When Bi₃BO₆ [Pnma, #62] is calculated with r2SCAN with spin–orbit coupling, the r2SCAN Eg w/ SOC is 2.16 eV. When Ca₅Au₂In [I4/mcm, #140] is calculated with DFT (r2SCAN), the n(Au 5d) per atom summed over filled states is 9.8, the barycentre of the filled part of the Au 5d band referenced to the Fermi energy is -4.94 eV, the n(In 5s) per atom summed over filled states is 1.7, the barycentre of the filled part of the In 5s band referenced to the Fermi energy is -5.32 eV, the n(In 5p) per atom summed over filled states is 3.7 and the barycentre of the filled part of the In 5p band referenced to the Fermi energy is -1.21 eV. When Rb₂PaI₂Br₄ [I4/mmm, #139] is calculated with r2SCAN+rVV10, the n(Rb 4p) per atom summed over filled states is 6.0, the occupied Rb 4p band center relative to the valence band maximum is -11.82 eV, the n(Pa 6d) per atom summed over filled states is 2.4, the n(Pa 5f) per atom summed over filled states is 1.9, the occupied Pa 5f band center relative to the valence band maximum is -1.22 eV and the n(I 5p) per atom summed over filled states is 5.3. We ran DFT (r2SCAN) on Sc₂TiNbGe₂ [P4̄m2, #115] and found that its G-modulus is 54.0 GPa, its elastic modulus is 140 GPa, its transverse contraction ratio is 0.29, its crystal density is 5.56 g/cm3, its bulk modulus B is 112 GPa and its elastic anisotropy (universal index) is 2.3. We ran r2SCAN+rVV10 shifted to the HSE06 gap on K₂Sc₂NpS₆ [C2/m, #12] and found that its long-wavelength index of refraction is 2.18, its ε∞ is 4.74, its index of refraction n for 589 nm light is 2.28, its long-wavelength Δn is 0.196, its birefringence at 589 nm is 0.244 and its Abbe number Vd is 15. When Ba₃Ca₂Bi₃ [P6₃/mcm, #193] is calculated with r2SCAN+rVV10, the G-modulus is 18.2 GPa, the elastic modulus is 45.3 GPa, the transverse contraction ratio is 0.24, the crystal density is 5.97 g/cm3, the bulk modulus B is 29.0 GPa and the elastic anisotropy (universal index) is 0.35. We ran DFT (r2SCAN) on ZrTi₅Fe₆ [Cmmm, #65] and found that its reflectivity at 450 nm is 59 %, its reflectivity at 550 nm is 58 %, its reflectivity at 633 nm is 58 % and its reflectivity at 650 nm is 58 %. We ran r2SCAN+U on Cr2O(PO4) [C2/c] and found that its me* along b is 1.9 m_e, its electron effective mass me* at 10° from a is 1.9 m_e and its electron effective mass at 10° from c* is 15 m_e.